Calculated properties

[rev-vdW-DF2//r2SCAN+rVV10] clean Si(001)-2×1, reaction SiH3CH3(g) → SiH2CH3* + H* (dissociative adsorption) at facing atoms of two dimer rows (bare Si and bare Si), 2.36 nm² cell (remark: not checked against measurements; a state with two lone dangling bonds may have a lower, spin-polarized form): energy of the product relative to the separated reactants = -1.71 eV
[optB88-vdW//rev-vdW-DF2] the reaction Mo((CH3)3CN)* → Mo* + (CH3)3CN* on Mo(111) (remark: this method puts whole depositions too far uphill): reaction energy for separately adsorbed reactants and products = 0.28 eV
[r2SCAN+rVV10] model native oxide of Mo: a-MoO₃, 4.1 OH nm⁻², reaction MoOF4 → MoOF3* + F*, cell footprint 1.46 nm² (remark: not checked against measurements; one patch of a glass that a learned potential made): final-state energy with products adsorbed, relative to reactants at infinite separation = -0.82 eV
[RPBE//r2SCAN+rVV10] Ru(0001) with 6.0 Cl/nm² on the terrace, etch step *RuCl + *Cl → RuCl2(g) (the Ru is an adatom, and takes Cl from the terrace), simulation cell with a 1.01 nm² cross-section parallel to the surface (remark: not checked against measurements; its electronic state is in doubt): energy change of the surface reaction up to the adsorbed products, without desorption = 0.07 eV, reaction energy to the adsorbed product in its lowest form found = -0.25 eV
[optB88-vdW//r2SCAN+rVV10] methylated amorphous SiO2 (a model of SiOCH), with 2.8 Si-CH3 and 1.4 OH per nm², carrying the product of C-H* + RuO4 → C-(RuO4·H)*, reaction RuO2(OH)(μ-O)* + H2 → (RuO2(OH)(μ-O)·H2)* (with its H-H bond parted), cell footprint 1.45 nm² (remark: not checked against measurements; one patch of a glass that a learned potential made; the slab may have a lower form): reaction energy to the adsorbed products relative to the separated reactants (annealed surface) = -1.29 eV
[r2SCAN+rVV10//rev-vdW-DF2] Al(CH₃)₂Cl(ads) → Al(CH₃)₂(ads) + Cl(ads) on Al-terminated Al₃Ti(110) (remark: this method puts whole depositions too far uphill; an adsorbate has partly split): reaction energy for separately adsorbed reactants and products = -0.10 eV
[rev-vdW-DF2//r2SCAN+rVV10] otherwise uncovered (10-10) surface of GaN, reaction CH3* + H* → CH2* + H2(g) (elimination from an adsorbed fragment; the group's H leaves with the other site's H) at two bonded surface atoms (Ga-CH3 and N-H), cell cross-section 1.32 nm² parallel to the surface (remark: not checked against measurements): energy change of reaction to the separated products at the most favorable site identified = 2.42 eV
[rev-vdW-DF2//r2SCAN+rVV10] amorphous HfO₂ with 6.7 OH/nm², reaction Hf(NMe2)4 → HfC8H24N4(H)* (in which the surface's O-H bond parts, with what it took from the surface in brackets; Hf(NMe2)4 = tetrakis(dimethylamido)hafnium) at a full inhibitor layer of butylamine (bound by BuNH2 + OH* → C4H10N* + H2O; 4.2 per nm²), less one molecule per cell,, cell footprint 1.19 nm² (remark: not checked against measurements; one patch of a glass that a learned potential made): final-state energy with products adsorbed, relative to reactants at infinite separation = -0.64 eV